B₂IrRu in P-6m2, no. 187 | r²SCAN | mean Bader basin volume (Ru) 13.3 Å³ | mean Bader basin volume (Ir) 14.9 Å³ | mean Bader basin volume (B) 6.7 Å³
ScAsTe in P4/nmm | r²SCAN | volume 22.4 Å³ per atom
Al₃CuPd₂Y₃ in P-62m, no. 189 | r²SCAN | interband ε2 (0.5 eV) 57 | interband ε2 (0.75 eV) 39 | interband ε2 (1 eV) 35 | interband ε2 (1.25 eV) 26 | interband ε2 (1.5 eV) 23 | interband ε2 (2 eV) 17
Ca6Sb2AsP in P21/c | r2SCAN+rVV10 | mean Bader charge (Ca) 1.42 e | mean Bader charge (Sb) -2.11 e | mean Bader charge (As) -2.12 e | mean Bader charge (P) -2.15 e
B13C2 in R-3m | r²SCAN | states at the Fermi level 0.22 per eV per atom
niobium(IV) telluride in P6₃/mmc, no. 194 | r2SCAN+rVV10 | colour CIELAB (L*) 68 | colour CIELAB (a*) -1 | colour CIELAB (b*) 1 | colour CIELAB (C*) 2
CuF₆Sr in R-3m, no. 166 | r²SCAN | log moment slope with log volume 0.00 | hydrostatic bulk modulus 65.5 GPa
BrCl₂Ho₂N in C2/m, no. 12 | r2SCAN+rVV10 shifted to the HSE06 gap | refractive index at 589 nm (at 22° from a) 2.06 | refractive index at 589 nm (along b) 2.10 | refractive index at 589 nm (at 51° from c) 2.12
Al₂LaNi₃ in P6/mmm, no. 191 | r²SCAN | nearest neighbours (Ni–Al) 2.44 Å | nearest neighbours (La–Al) 3.09 Å
CuMgRh₂Y₄ in P4/mmm, no. 123 | r²SCAN | electrons per atom (filled shells, Y 4d) 2.2 | band centre from the Fermi level (filled shells, Y 4d) -2.00 eV | electrons per atom (filled shells, Rh 4d) 8.4 | band centre from the Fermi level (filled shells, Rh 4d) -2.32 eV | electrons per atom (filled shells, Cu 3d) 9.7 | band centre from the Fermi level (filled shells, Cu 3d) -3.20 eV
Co3NiSi4 in R3 | r²SCAN | shear modulus 119 GPa | Young's modulus 307 GPa | Poisson ratio 0.29 | density 6.79 g/cm³ | hydrostatic bulk modulus 238 GPa | universal anisotropy index 0.03
NaBiSe2 in R-3m | r2SCAN+rVV10 | mean electron mass 0.21 electron masses
Ge₂Ni₆P in P-62m, no. 189 | r²SCAN | nearest neighbours (Ni–P) 2.22 Å | nearest neighbours (Ni–Ge) 2.32 Å
LiO₄RbSe in P6₃, no. 173 | r²SCAN | hole mass (in the ab plane) 23 m_e | hole mass (along c) 3.1 m_e
CaO₁₂Sr₃Ti₄ in C2, no. 5 | r²SCAN | electron mass (along [10−1]) 0.55 m_e | electron mass (along [101]) 1.2 m_e | electron mass (along b) 1.2 m_e
AlCo₄GaLa₂ in P-3m1, no. 164 | r²SCAN | electrons per atom (filled shells, La 5d) 2.1 | band centre from the Fermi level (filled shells, La 5d) -2.17 eV | electrons per atom (filled shells, La 4f) 0.2 | band centre from the Fermi level (filled shells, La 4f) -1.73 eV | electrons per atom (filled shells, Co 3d) 7.8 | band centre from the Fermi level (filled shells, Co 3d) -2.54 eV
A15 V3Pt in Pm-3n | r²SCAN | nearest neighbours (V–V) 2.40 Å | nearest neighbours (V–Pt) 2.68 Å
Ta2VS6 in C2/m | r2SCAN+rVV10 | plasma frequency 1.18 eV | rms Fermi velocity 1.82 ×10⁵ m/s | resistivity times mean free path 81.1 ×10⁻¹⁶ Ω m² | lowest plasma frequency 0.47 eV | highest plasma frequency 1.72 eV | resistivity times mean free path along best axis 39.9 ×10⁻¹⁶ Ω m²
Cd2ZrF8·6H2O in C2/c | r2SCAN+rVV10 | energy above hull 0.0 meV/atom | cohesive energy 4.01 eV/atom | density 3.52 g/cm³ [lab value: density = 3.3 g/cm³]
Sr2ZnSbAs in Cmc21 | r2SCAN+rVV10 | electrons per atom (filled shells, As 4s) 1.8 | band centre from the valence band top (filled shells, As 4s) -10.46 eV | electrons per atom (filled shells, As 4p) 4.8 | band centre from the valence band top (filled shells, As 4p) -2.07 eV
Cl₆LiSc₂ in R3, no. 146 | r²SCAN | mean Bader basin volume (Li) 3.7 Å³ | mean Bader basin volume (Sc) 10.6 Å³ | mean Bader basin volume (Cl) 30.4 Å³
Cs₂Hg₂STe₂ in C2/m, no. 12 | r2SCAN+rVV10 | energy above hull 21 meV/atom | cohesive energy 2.35 eV/atom | density 6.10 g/cm³ | formation energy with spin-orbit coupling -0.770 eV/atom
K2MnZr2Se6 in C2/m | r2SCAN+rVV10 | electron mass (at 3° from a) 0.71 m_e | electron mass (along b) 0.88 m_e | electron mass (at 3° from the normal to the ab plane) 2.8 m_e
Y6Mg23Pt in Fm-3m | r²SCAN | absorption of a small sphere in water (400 to 700 nm) 16 μm²/μm³ | absorption of a small sphere in water (700 to 1350 nm) 3.6 μm²/μm³